Calculated properties

wurtzite GaN [P6₃mc, no. 186], Zn dopant on a Ga site, net spin moment: 1 μB for charge 0, 0 μB for charge -1 by DFT (r2SCAN) (remark: depends on the cell's size; this method missed its lab check) => transition level above valence band (0/-1) 0.20 eV, transition level below conduction band (0/-1) 2.17 eV; vs experiment: GaN (P63mc): defect level above the valence band = 1.02 eV (for Zn, acceptor, one of several Zn levels), defect level above the valence band = 1.42 eV (for Zn, acceptor, deepest of four Zn levels, low-temperature photoluminescence)
alpha-Al₂O₃, Ru dopant on an Al site, net spin moment: 2 μB for charge +1, 1 μB for charge 0 by DD-r²SCAN => transition level above valence band (+1/0) 3.64 eV, transition level below conduction band (+1/0) 6.51 eV
romarchite (SnO), Au dopant on a Sn site by DD-RSH-CAM + a hydrogenic model with r²SCAN's band mass (remark: an unsure finite-size correction; spin-orbit coupling matters here, and is left out; less sure for a partly filled d or f shell; the host's gap may be too wide; this method missed its lab check) => transition level above valence band (0/-1) 0.11 eV, transition level below conduction band (0/-1) 0.39 eV
cubic Sc2O3 [Ia-3], Cl on O's site by r²SCAN with HSE06 band edges (remark: the host's gap may be too narrow; the carriers probably lie mostly on the host's atoms; this method missed its lab check) => transition level above valence band (+1/0) 4.88 eV, transition level below conduction band (+1/0) 0.81 eV, transition level above valence band (0/-1) 5.18 eV, transition level below conduction band (0/-1) 0.51 eV
trigonal LiNbO₃, Sn dopant on a Li site by r²SCAN with HSE06 band edges (remark: the host's gap is unsure) => transition level above valence band (+3/+1) 4.19 eV, transition level below conduction band (+3/+1) 0.84 eV
added Al atom in a-SiCN:H (H content 21 at.%), mean of per-cell minimum-energy sites by HSE06 on r²SCAN geometries (remark: not checked against measurements; the glass is a bond-switching model; the guest binds to a flaw of the glass in some cells) => transition level above valence band (+3/+1) 0.57 eV
orthorhombic Ta₃N₅, B dopant on a N site, Wyckoff position 4c, coordinated by 4 Ta at an average distance of 2.14 Å by hybrid DFT (HSE06) => transition level above valence band (+5/+2) 1.76 eV, transition level below conduction band (+5/+2) 0.51 eV, transition level above valence band (+2/0) 2.09 eV, transition level below conduction band (+2/0) 0.18 eV
substitutional O₂ on the Se site in freestanding single-layer 1T-ZrSe₂ by r²SCAN+rVV10 + spin-orbit coupling (remark: the same atoms are lower as another defect; such values missed their lab check) => transition level above valence band (+2/0) -0.84 eV, transition level below conduction band (+2/0) 1.53 eV, transition level relative to the vacuum level (+2/0) -6.68 eV, transition level above valence band (0/-2) 0.31 eV, transition level below conduction band (0/-2) 0.38 eV, transition level relative to the vacuum level (0/-2) -5.52 eV
copper interstitial in amorphous Ta₂O₅, mean of per-cell minimum-energy sites by DFT (r2SCAN) (remark: not checked against measurements; a learned potential made the glass) => transition level above valence band (+2/+1) 1.89 eV
monoclinic HfO2 [P21/c], Zr on Hf's site by G0W0 from r²SCAN + r²SCAN relaxation energies (remark: less sure for a partly filled d or f shell; a charge may not be stable; the host's gap may be too narrow; a doubtful quasiparticle; not converged with the cell's size; not checked against measurements) => transition level above valence band (-1/-2) 6.13 eV
an extra Co atom in amorphous CaMgSi2O6, mean over cells' lowest sites by PBEsol on r²SCAN geometries (remark: not checked against measurements; a learned potential made the glass) => transition level above valence band (+3/+2) 0.51 eV, transition level above valence band (+2/+1) 2.36 eV
Mo-site Si in free-standing MoSi₂N₄ single layer by hybrid DFT (HSE06) (remark: such values missed their lab check) => transition level above valence band (-1/-2) 1.88 eV, transition level below conduction band (-1/-2) 0.41 eV, transition level relative to the vacuum level (-1/-2) -3.92 eV
diamond (C), Ti interstitial defect by DD-RSH-CAM (remark: a lower state may be missing; not converged with the cell's size; less sure for a partly filled d or f shell; this method missed its lab check) => transition level above valence band (+2/+1) 0.82 eV, transition level below conduction band (+2/+1) 4.73 eV, transition level above valence band (+1/0) 1.28 eV, transition level below conduction band (+1/0) 4.28 eV
Te-substitutional Au in freestanding ML 2H-MoTe₂ by rev-vdW-DF2 (remark: such values missed their lab check) => transition level above valence band (+1/0) 0.33 eV, transition level below conduction band (+1/0) 0.78 eV, transition level relative to the vacuum level (+1/0) -4.75 eV, transition level above valence band (0/-1) 0.99 eV, transition level below conduction band (0/-1) 0.12 eV, transition level relative to the vacuum level (0/-1) -4.09 eV
beta-MoSi₂ [P6₂22, no. 180], Cl interstitial defect by r²SCAN with HSE06 band edges (remark: an unsure finite-size correction; a lower state may be missing; this method missed its lab check) => transition level above valence band (+1/-1) 0.34 eV, transition level below conduction band (+1/-1) 0.20 eV
zinc-blende InP [F-43m], interstitial H by hybrid DFT (HSE06) => transition level above valence band (+1/-1) 1.30 eV, transition level below conduction band (+1/-1) 0.12 eV
BN [F-43m], Ru on B's site by G0W0 from r²SCAN + r²SCAN relaxation energies (remark: less sure for a partly filled d or f shell; a charge may not be stable; an unsure finite-size correction; the host's gap may be too narrow; not converged with the cell's size; not checked against measurements) => transition level above valence band (+2/+1) 0.24 eV
hafnon (HfSiO₄), Hf vacancy, lowest-energy structure taken separately for each charge by DD-r²SCAN (remark: a doubtful state; not checked against measurements) => transition level above valence band (-2/-4) 2.81 eV, pressure coefficient of the transition level's height above the valence band (-2/-4) 20 meV/GPa, pressure coefficient of the transition level's depth below the conduction band (-2/-4) 5 meV/GPa
C-type Dy₂O₃, Ta dopant on a Dy site, Wyckoff 24d, CN = 6 (O), d_avg = 2.28 Å by DD-RSH-CAM (remark: spin-orbit coupling matters here, and is left out; less sure for a partly filled d or f shell; a charge may not be stable; the host's gap may be too wide) => transition level above valence band (+2/+1) 5.57 eV, transition level below conduction band (+2/+1) 1.17 eV, transition level above valence band (+1/0) 5.76 eV, transition level below conduction band (+1/0) 0.97 eV
P_Se + V_Se pair on opposite faces of a free-standing 2H-WSe₂ monolayer by dielectric-dependent range-separated hybrid r²SCAN (remark: such values missed their lab check) => transition level above valence band (+1/0) 0.39 eV, transition level below conduction band (+1/0) 2.19 eV, transition level relative to the vacuum level (+1/0) -5.38 eV, transition level above valence band (0/-1) 1.10 eV, transition level below conduction band (0/-1) 1.48 eV, transition level relative to the vacuum level (0/-1) -4.67 eV
HfZrO₄ [P1̄, no. 2], B dopant on an O site, ordered alloy, 2i site coordinated by 1 Hf, 2 Zr and 1 O, mean distance 2.20 Å by hybrid DFT (HSE06) (remark: an unsure finite-size correction; the host's gap may be too narrow) => transition level above valence band (+5/+3) 3.21 eV, transition level below conduction band (+5/+3) 2.24 eV
3C-SiC [F4̄3m, no. 216], native C interstitial, lowest-energy structure taken separately for each charge by DD-r²SCAN (remark: not checked against measurements) => transition level above valence band (+2/+1) 1.11 eV, pressure coefficient of the transition level's height above the valence band (+2/+1) 4 meV/GPa, pressure coefficient of the transition level's depth below the conduction band (+2/+1) -6 meV/GPa
N_O in amorphous In-Ga-Zn-O (In:Ga:Zn = 3:1:1), O site originally coordinated by four In atoms at 2.10, 2.18, 2.23 and 2.40 Å by DFT (r2SCAN) (remark: a learned potential made the glass; not checked against measurements, and a related check on crystals missed; one site in one model) => transition level above valence band (+1/-1) 0.32 eV
cubic Y₂O₃ [Ia3̄, no. 206], B dopant on an O site by DD-RSH-CAM (remark: a charge may not be stable; the carriers may be the host's own; the host's gap may be too wide) => transition level above valence band (-1/-2) 6.45 eV, transition level below conduction band (-1/-2) 0.63 eV, transition level above valence band (-2/-3) 6.47 eV, transition level below conduction band (-2/-3) 0.61 eV